Compound  Symmetry  Method  net magnetic moment μ [μB/atom]
tetragonal MgTi3N4 (magnesium titanium nitride)  I4/mmm  r²SCAN  0.0
rhombohedral Y2AsBr2  R-3m  vdW-DF3-opt2  0.0
rhombohedral BaCa2Zn4ON4  R-3m  r²SCAN  0.0
tetragonal ThNiCuSi2 (thorium nickel copper silicide)  I-4m2  GGA-PBEsol  0.0